{"formula": "tetragonal Sr2HfMnO6", "sg": "P4/mmm", "case": "+1.5% strain applied along the [100] axis", "xc": "DFT-PBEsol", "remark": "not the ground state", "magnetic moment [μB/atom]": 0.30}
{"formula": "RuFe5Pt2", "sg": "Cmmm", "case": "+2.25% shear strain between [100] and [010]", "xc": "WC", "magnetic moment [μB/atom]": 1.61}
{"formula": "Ba2FeTaO6", "sg": "P4/mmm", "xc": "DFT-PBE", "remark": "not the ground state", "magnetic moment [μB/atom]": 0.42}
{"formula": "hexagonal Na2SnCr3O8", "sg": "P63mc", "xc": "DFT-r2SCAN", "magnetic moment [μB/atom]": 0.57}